DFT (PBEsol) predicts that VGaCo2 in P4/mmm has a softest optical mode frequency at q = 0 (negative if unstable) of 121.4 cm^-1.
HSE06+D3(BJ) gives SnTe2 in R-3m (on the lattice of TiTe2) a softest optical mode frequency at q = 0 (negative if unstable) of 84.71 cm^-1.